Computed values

According to PBEsol on HSE06 geometries, the Nb_Ga defect in zinc-blende GaP (F-43m) (charge +1, spin 1/2, about D2d symmetry, nucleus: P with 3 Ga at 2.39 to 2.41 Å and 1 Nb at 2.42 Å, 2.42 Å from the atom with the most spin, mean of 4 alike) has a net unpaired spin inside the atomic Voronoi polyhedron of 0.018 electrons. At the r2SCAN+rVV10 in VASP level, MoCl5 on the clean TiN(111) surface, Ti-terminated (coverage 1.08 per nm², intact) (remark: this method missed its lab check; may include a change of the slab's magnetic state; the slab's magnetism is unchecked; the slab's magnetism is probably much exaggerated; at best metastable, as a reacted form is lower in r2SCAN+rVV10) shows an E_ad (negative values indicate attraction to the surface) of -9.14 eV. At the HSE06 + transition-state theory with a kT/h prefactor level, a Si dangling bond (backed by two Si and one Ge, a centre of the Pb family) near the interface of SiO2 on Si0.75Ge0.25(001) strained to Si (0.9 Å into the Si0.75Ge0.25 from interface 1, total charge +1, reaction: Si-H → H in one of that atom's back bonds) (remark: one path at one site in one model; a carrier stays in the bands, so the reacting atoms have another charge; this method missed its lab check) shows a common logarithm of the forward rate coefficient in s⁻¹, with zero-point correction, at 125 °C of -8.5 and a common logarithm of the forward rate coefficient in s⁻¹, with zero-point correction, at 400 °C of 0.5. At the r2SCAN+rVV10 level, Ce-substituted Pca2₁ ZrO2, 6.25% of cation sites ((111) film at +1% biaxial strain, one quasi-random Zr30Ce2O64 cell, lowest unconstrained path found for polarization reversal in 32 formula units) shows a transition-state cell volume normalized per cation site of 34.65 Å^3 and a calculated band gap (at the transition state) of 2.54 eV. According to LAK on r2SCAN geometries, an O atom (bonded to 1 In and 2 Ga at 1.86 to 2.12 Å) in amorphous oxide with a metal composition of In:Ga:Zn = 2:1:2 (defect-free, quenched sample 6) (remark: such values missed their lab check; a learned potential made the glass) has a ¹⁷O QCC (C_Q) of 4.05 MHz. According to r2SCAN+rVV10, Bi on Se's site in MgZnSe2 (P-4m2) (an ordered alloy) has a Bader charge of the Bi atom in charge state +3 of 0.49 e, a Bader charge of the Bi atom in charge state 0 of -0.85 e and a Bader charge of the Bi atom in charge state -1 of -1.27 e. At the r2SCAN+rVV10 level, the band of the Si-O stretch of O bonded to Hf and Si (mixed with the symmetric Hf-O stretch of O bonded to Hf and Si; the higher in wavenumber of 2 such; one mode per cell) at the reacting site after the step O-H* + O-HfI3* → (O)2HfI2* + HI (earlier: HfI4 binds at O-H and loses I as HI) on amorphous SiO2 with 4.1 OH/nm² (1.5 nm² cell) (remark: not checked against measurements; one small patch, and a learned potential made the glass; the product may have lower forms) shows a per-cell infrared absorption intensity for light polarized normal to the surface of 280 km/mol. According to RPBE on r2SCAN geometries, interstitially incorporated Be in amorphous TaB2 (relaxed from the largest voids, mean over sites) (remark: not checked against measurements; a learned potential made the glass) has an E_sol (ref. bulk Be) of -0.09 eV. At the B3LYP-D4/C-PCM level, the aqueous cleavage of the Si-Si bond of Si(OH)-Si at a corner of a ten-atom cage cut from silicon and capped with H, as on a (111) face (a cluster model of silicon) by water (helped by NH3) (3 further explicit waters, etchant at 1 mol/L, direct path with no adduct) (remark: this method missed its lab check) shows a free energy difference at 25 °C between the two points that fix the ωB97M-V barrier (upper minus lower) of 76.9 kJ mol⁻¹. According to r2SCAN+rVV10 with HSE06 band edges + a hydrogenic model with r2SCAN's band mass, the I_Se defect in B1 PbSe (in the growth that favours it most, with chemical potentials relative to the elements of -1.09 eV for I and -1.33 eV for Se) (remark: not checked against measurements) has a defect formation energy at the valence band maximum (q = 0) of 0.43 eV. According to HSE06 hybrid DFT, the (Zr_Hf + Sc_Hf) complex in polar orthorhombic HfO2 (Pca2_1) (charge 0, spin 1/2, about C1 symmetry, nucleus: O with 1 Sc at 2.16 Å and 2 Hf at 2.24 to 2.25 Å, with the most spin) (remark: the electron may be partly the host's own) has an oxygen-17 hyperfine interaction tensor eigenvalue closest to zero of 75.2 MHz, a ¹⁷O HFC principal value A_ii (second largest in magnitude) of 76.2 MHz, a ¹⁷O principal hyperfine coupling constant (largest in magnitude) of -294 MHz and a core correction A_1c to the ¹⁷O Fermi-contact hyperfine coupling of 105 MHz. According to r2SCAN+rVV10//rev-vdW-DF2, I elimination from adsorbed SiH2I2 to adsorbed SiH2I on Si-terminated PtSi(011) (lattice axes b < a < c) carrying 5.1 F/nm² (1.58 nm² cell) (remark: the same calculation in rev-vdW-DF2 missed its lab check on clean surfaces' barriers; it may split as it lands; the barrier may be too high, as the path starts above the reactants' lowest state; the surface itself rearranges; the layer rearranges into a higher form than its reference, and a lower one may exist) has an energy barrier for the surface reaction from the adsorbed initial state of 1.18 eV. At the r2SCAN-D4/SMD//B3LYP-D4 level, Si–N bond cleavage in Si(NHSiH3)2(NH2)-NHSiH3 (a silicon nitride cluster model) by HF2⁻ with NH4⁺ in aqueous solution (3 further explicit waters, etchant at 1 mol/L, its parts already together, associative path) (remark: this method missed its lab check; probably overstates the barrier, as another protonated group would leave first; ωB97M-V's Si-N barriers are far below those from measured etch rates) shows an activation free energy at 25 °C (largest rise from the reactants or any earlier minimum) of 44.6 kJ mol⁻¹ and a per-bond log10 TST rate (rate in s⁻¹) for 1 M preassociated etchant at T = 25 °C of 5.0. At the DD-PBE0 on HSE06 geometries level, the (N_O + Al_Zr) complex in ordered Hf0.5Zr0.5O2 (Pc) (polar orthorhombic phase, Hf and Zr in alternate (001) planes, charge +1, spin 1/2, on the O site with 1 Hf and 2 Zr at a mean 2.11 Å, about C1 symmetry, nucleus: Zr with 7 O at 2.09 to 2.31 Å, 3.13 Å from the atom with the most spin) shows a quadrupole interaction constant eQV_zz/h for zirconium-91 of 23.6 MHz and a net unpaired spin inside the atomic Voronoi polyhedron of 0.008 electrons. According to r2SCAN meta-GGA, the (H_i + P_Si) complex in zircon-type ZrSiO4 (charge 0, Cs symmetry, local vibrational mode: the 5th highest of 5, in a phonon gap) (remark: its lab check passed, but had no case like this) has a harmonic frequency of 740 cm-1. According to optB88-vdW on rev-vdW-DF2 geometries, an ordered monolayer of the thiol C2H6S (R-SH → RS* + ½ H2, R = ethyl) on unmodified aluminum (111) (3.63 molecules per nm², 1 per cell) (remark: this kind of calculation missed its lab check; such changes were mostly too negative; noisy by about 0.05 eV; a thicker slab binds a little more weakly) has a work function shift ΔΦ on coating of -0.82 eV.